Pt3YLa2Ge4 [P-4m2, No. 115]
functional: DFT (r2SCAN)
mean Bader basin volume (La): 22.1 Å³
mean Bader basin volume (Y): 15.2 Å³
mean Bader basin volume (Pt): 25.1 Å³
mean Bader basin volume (Ge): 19.2 Å³

AgRhSrGe [P4/nmm, No. 129]
functional: DFT (r2SCAN)
mean Bader basin volume (Sr): 20.0 Å³
mean Bader basin volume (Rh): 19.1 Å³
mean Bader basin volume (Ag): 28.9 Å³
mean Bader basin volume (Ge): 23.4 Å³

La2PoO2 [I4/mmm, No. 139]
functional: DFT (r2SCAN)
mean Bader basin volume (La): 20.7 Å³
mean Bader basin volume (Po): 46.4 Å³
mean Bader basin volume (O): 14.0 Å³

NiO12S2 [P-1, No. 2]
functional: r2SCAN+rVV10
mean Bader basin volume (Ni): 7.2 Å³
mean Bader basin volume (S): 3.7 Å³
mean Bader basin volume (O): 14.9 Å³